| Compound | Space group | Theory | Result |
|---|---|---|---|
| Al8CuSc2 | P4/mmm | r2SCAN | average QTAIM atomic volume of Sc 11.5 Å³; average QTAIM atomic volume of Cu 26.5 Å³; average QTAIM atomic volume of Al 16.8 Å³ |
| RaHfSe3 | C2/m | r²SCAN+rVV10 | electric field gradient (EFG) V_zz at radium nuclei 11.2 ×10²¹ V/m²; asymmetry parameter of the electric field gradient at Ra 0.35 |
| Co2NiPt9 | P4/mmm | r2SCAN | average QTAIM atomic volume of Co 9.7 Å³; average QTAIM atomic volume of Ni 10.0 Å³; average QTAIM atomic volume of Pt 16.0 Å³ |
| As2MnNiSr | I-4m2 | HSE06 | calculated spin-resolved band gap (one channel) 1.13 eV |
| Br6KMgTi | Cc | r²SCAN+U+rVV10 shifted to the HSE06 gap | RI (long-wavelength limit) 1.82; optical dielectric constant 3.31; RI at 589 nm 1.87; long-wavelength birefringence 0.022; Δn(589 nm) 0.027; E_onset (direct absorption, α = 1/μm) 3.77 eV |
| Ca3Pt2Zn9 | Immm | r2SCAN | width of the hyperbolic frequency range 0.00 eV; mean imaginary part of the interband dielectric function from 800 to 2500 nm 48 |
| Al3ITe3 | Pnma | r²SCAN+rVV10 | electron mass parallel to the b-axis 0.19 m_0; electron effective mass along [100] 0.71 m_0; electron effective mass along c 1.1 m_0 |
| BaF6Rh | R-3 | r2SCAN | mean combined spin moment of each Rh atom and the polarization it induces 1 μ_B |
| Nb2Al3 | Fdd2 | r2SCAN | volume 16 Å³/atom |
| S3SeSnZr | Pmn21 | r²SCAN+rVV10 | electron effective mass 0.54 m_0 |
| At6Cs2NaY | Fm-3m | r²SCAN+rVV10 shifted to the HSE06 gap | RI (long-wavelength limit) 2.01; optical dielectric constant 4.05; RI at 589 nm 2.11; Abbe value 14; E_onset (direct absorption, α = 1/μm) 3.77 eV; calculated E_onset − E_g 0.15 eV |
| CrLa2N5Ta | P21 | HSE06 | calculated smallest direct gap 1.16 eV |